We ran r²SCAN on orthorhombic potassium aluminate (ε_biax = +1.6% in the (001) plane) (remark: without LO-TO splitting) and found that its highest zone-center phonon frequency is 912 cm-1.
When TaWIrPt5 (Amm2) is calculated with PBEsol (remark: without LO-TO splitting), the highest zone-center phonon frequency is 189 cm-1.
We ran MACE-MPA-0 (machine-learned potential) on orthorhombic MoCuO4 (Cmmm) (remark: without LO-TO splitting) and found that its highest zone-center phonon frequency is 611 cm-1.
We ran LDA on hexagonal ordered Hf0.5Zr0.5 (P-6m2) (remark: without LO-TO splitting) and found that its highest zone-center phonon frequency is 144 cm-1.
We ran CHGNet 0.3.0+D3(BJ) (machine-learned potential) on triclinic C6F8O4 (P-1) (at 6 gigapascals) (remark: without LO-TO splitting) and found that its highest zone-center phonon frequency is 1738 cm-1.
When hexagonal CoCu7 (P-6m2) is calculated with EAM (force field) (remark: without LO-TO splitting), the highest zone-center phonon frequency is 271 cm-1.
When Ir5Pd (Cmmm) is calculated with SevenNet-l3i5 (machine-learned potential) (remark: without LO-TO splitting), the highest zone-center phonon frequency is 186 cm-1.
We ran PBEsol on Li2NaTa3O9 (P-3m1) (remark: without LO-TO splitting) and found that its highest zone-center phonon frequency is 997 cm-1.